Calculated properties

We ran r²SCAN ΔSCF on r²SCAN+rVV10 geometries on a surface Mg atom (bonded to 5 O, and to O of the adsorbate; level with the adsorbate-free surface's top heavy atom; one of 2 alike) beside intact adsorbed CoCp(CO)2 on clean (100) surface of MgO (adsorption density 0.71 nm⁻²) (remark: its lab check passed, but had no case like this) and found that its EB(Mg 2p3/2) − EB(substrate Mg 2p3/2) is 0.62 eV, its initial-state contribution to the Mg 2p3/2 core-level shift relative to the substrate peak is 0.46 eV and its Mg 2p3/2 final-state shift vs. the substrate line is 0.16 eV.